Task: estimate the LDA result for WRu [P-6m2].
Answer: volume 14.2 Å³/atom